Simulation summary

When an extra Ru atom in organosilicate glass (SiCOH), CH2 bridge fraction 25% (lowest-energy site per supercell, averaged over supercells) is calculated with DD-PBE0 on r2SCAN geometries (remark: not checked against measurements; the glass is a bond-switching model), the (2+/+) CTL above the VBM is 2.15 eV.
We ran r2SCAN+rVV10 on the Au adatom defect in free-standing monolayer InSe (remark: such values missed their lab check) and found that its (+/0) CTL above the VBM is 1.08 eV, its (+/0) CTL below the CBM is 0.99 eV, its (+1/0) transition level referenced to vacuum is -5.19 eV, its (0/-) CTL above the VBM is 1.79 eV, its (0/-) CTL below the CBM is 0.28 eV and its (0/-1) transition level referenced to vacuum is -4.47 eV.
When a Hf(Dy) center in dysprosia (Dy2O3) (Ia-3, #206) (at the 8a Wyckoff position with 6 O nearest neighbours, average distance 2.28 Å) is calculated with r2SCAN with HSE06 band edges (remark: a lower state may be missing; spin-orbit coupling matters here, and is left out; a charge may not be stable; less sure for a partly filled d or f shell; the host's gap may be too narrow; this method missed its lab check), the (+/-) CTL above the VBM is 5.37 eV and the (+/-) CTL below the CBM is 0.08 eV.
We ran G0W0@r2SCAN + r2SCAN+rVV10 relaxation energies on Er on Mo's site in 2H-MoS2 (P63/mmc) (remark: the carriers may be the host's own; a doubtful quasiparticle; not converged with the cell's size; not checked against measurements; 4f levels left out) and found that its (0/-) CTL above the VBM is 0.16 eV.
When C(O)–F(O) in ordered Hf0.5Zr0.5O2 (Pc, #7) (atomically ordered alloy, global-minimum geometry for each charge state q) is calculated with r²SCAN (remark: its two charges lie on unlike sites or axes; not checked against measurements), the (+/-) CTL above the VBM is 2.04 eV, the pressure coefficient of the (+1/-1) transition level relative to the valence band maximum is 0 meV/GPa and the pressure coefficient of EC − ε(+1/-1) is 13 meV/GPa.
We ran HSE on a Br(O) center in alpha-aluminum oxide (R-3c, #167) (net spin moment: 1 μB for charge +4, 2 μB for charge +3, metastable defect configuration for charge +3) (remark: it has rearranged away from the named sites; one charge is never the lowest (negative U); the spin is unsure; an unsure charge correction) and found that its (4+/3+) CTL above the VBM is 1.43 eV and its (4+/3+) CTL below the CBM is 6.69 eV.
Experiment gives Si (Fd-3m) a defect level below the conduction band of 0.069 eV (for Bi, donor, ground state). We ran HSE on Bi on Si's site in diamond cubic Si (Fd-3m) (in its lowest form at each charge) and found that its (+/0) CTL above the VBM is 1.12 eV, its pressure coefficient of the (+1/0) transition level relative to the valence band maximum is -13 meV/GPa and its pressure coefficient of EC − ε(+1/0) is -5 meV/GPa.
We ran rev-vdW-DF2 on an extra F atom on the surface of free-standing puckered monolayer GeS (remark: such values missed their lab check) and found that its (+/-) CTL above the VBM is 0.57 eV, its (+/-) CTL below the CBM is 1.08 eV and its (+1/-1) transition level referenced to vacuum is -4.58 eV.
We ran DD-RSH-CAM on an Au(Hf) center in o-hafnia (Pca2_1, #29) (remark: spin-orbit coupling matters here, and is left out; less sure for a partly filled d or f shell) and found that its (+/0) CTL above the VBM is 1.68 eV, its (+/0) CTL below the CBM is 5.42 eV, its (0/-) CTL above the VBM is 2.18 eV, its (0/-) CTL below the CBM is 4.93 eV, its (-/2-) CTL above the VBM is 3.45 eV and its (-/2-) CTL below the CBM is 3.66 eV.
When a vacancy of La in hexagonal La2O3 (P-3m1) (net spin 1 μB at charge 0 and 0 μB at charge -1, in a metastable form at charge -1) is calculated with r²SCAN (remark: the same atoms are lower as another defect; this method missed its lab check), the (0/-) CTL above the VBM is 0.43 eV and the (0/-) CTL below the CBM is 3.80 eV.
When P_Se point defect in suspended monolayer 1T-SnSe2 is calculated with dielectric-dependent range-separated hybrid r2SCAN (remark: the same atoms are lower as another defect; such values missed their lab check), the (+/-) CTL above the VBM is 1.28 eV, the (+/-) CTL below the CBM is 1.08 eV and the (+1/-1) transition level referenced to vacuum is -5.76 eV.
When P(Si)–H(i) in β-silicon nitride (ground-state configuration in each charge state) is calculated with HSE (remark: the pair may not be bound; not checked against measurements), the (2+/0) CTL above the VBM is 2.30 eV, the pressure coefficient of the (+2/0) transition level relative to the valence band maximum is 9 meV/GPa and the pressure coefficient of EC − ε(+2/0) is 4 meV/GPa.